DFT results

r2SCAN+rVV10 predicts that a 6-atom Co cluster on bare CoSi2(111), ending in a Si-Co-Si trilayer (lowest-energy isomer identified, without surface reaction) (remark: this method missed its lab check; a larger cell may hold a lower, longer shape; the flat form isn't level; the reference is hcp Co, though this method puts fcc lower) has an E_form per atom (vs. bulk metal) of 0.09 eV. r2SCAN+rVV10 gives a supported Ag2 cluster on low-cristobalite SiO2(101) covered with OSiMe3 at 2.4 groups/nm² and OH at 2.4 groups/nm² (lowest-energy isomer identified, without surface reaction) (remark: this method missed its lab check; may include a change of the surface itself; an atom lies within the surface; the flat form isn't level) an E_form per atom (vs. bulk metal) of 1.74 eV and a cluster binding energy per atom with respect to atoms in vacuum (> 0 if bound) of 1.43 eV. PBEsol predicts that cluster of 2 Zn atoms on freestanding single-layer MoS2 with one S vacancy per 16 top-layer S sites (lowest-energy isomer identified, without surface reaction) (remark: the same calculation in r2SCAN+rVV10 missed its lab check; the flat form isn't level) has an E_form per atom (vs. bulk metal) of 0.62 eV and a cluster binding energy per atom with respect to atoms in vacuum (> 0 if bound) of 0.97 eV. rev-vdW-DF2 gives Nb 4-mer on clean Si(100) reconstructed p(2×2) with buckled dimers (lowest-energy isomer identified, without surface reaction) (remark: the same calculation in r2SCAN+rVV10 missed its lab check; an atom lies within the surface; may include a change of the surface itself; a cluster fell apart in this method; the flat form isn't level) an E_form per atom (vs. bulk metal) of 0.69 eV. rev-vdW-DF2 predicts that a 2-atom Pd cluster on β-Si3N4(10-10) with 4.5 NH2 and 4.5 NH per nm² (lowest form found, unreacted with the surface) (remark: the same calculation in r2SCAN+rVV10 missed its lab check) has an E_form per atom (vs. bulk metal) of 2.12 eV and a cluster binding energy per atom with respect to atoms in vacuum (> 0 if bound) of 1.90 eV. r2SCAN+rVV10 predicts that Re_2/TiO2(110) (rutile, clean surface) (lowest-energy isomer identified, without surface reaction) (remark: this method missed its lab check; depends on the slab's thickness) has an E_form per atom (vs. bulk metal) of 3.64 eV and a cluster binding energy per atom with respect to atoms in vacuum (> 0 if bound) of 4.32 eV. PBEsol gives a 3-atom Ti cluster on bare monoclinic HfO2(-111) (lowest form found, unreacted with the surface) (remark: the same calculation in r2SCAN+rVV10 missed its lab check) an E_form per atom (vs. bulk metal) of 1.49 eV and a cluster binding energy per atom with respect to atoms in vacuum (> 0 if bound) of 4.34 eV. r2SCAN+rVV10 predicts that a 5-atom palladium cluster supported on monolayer SnS2 in the 1T phase (lowest-energy isomer identified, without surface reaction) (remark: this method missed its lab check; rests on an intact structure that is metastable against reacting with the surface; this method wrongly makes the bulk metal magnetic; the flat form isn't level) has an E_form per atom (vs. bulk metal) of 1.09 eV. rev-vdW-DF2 predicts that an adsorbed niobium cluster of 5 atoms on clean GaN(10-10) (lowest-energy isomer identified, without surface reaction) (remark: the same calculation in r2SCAN+rVV10 missed its lab check; a larger cell may hold a lower, longer shape) has an E_form per atom (vs. bulk metal) of 1.44 eV. r2SCAN+rVV10 predicts that an adsorbed palladium cluster of 5 atoms on clean NiAl(110) (lowest-energy isomer identified, without surface reaction) (remark: this method missed its lab check; this method wrongly makes the bulk metal magnetic) has an E_form per atom (vs. bulk metal) of 0.04 eV. PBEsol predicts that Fe_3 on single-layer MoTe2 (lowest-energy isomer identified, without surface reaction) (remark: the same calculation in r2SCAN+rVV10 missed its lab check; an atom lies within the surface; rests on an intact structure that is metastable against reacting with the surface) has an E_form per atom (vs. bulk metal) of 2.13 eV and a cluster binding energy per atom with respect to atoms in vacuum (> 0 if bound) of 3.53 eV. r2SCAN+rVV10 predicts that a 6-atom Co cluster on bare monoclinic WO3(001) (lowest form found, unreacted with the surface) (remark: this method missed its lab check; an atom lies within the surface; the reference is hcp Co, though this method puts fcc lower) has an E_form per atom (vs. bulk metal) of 1.32 eV.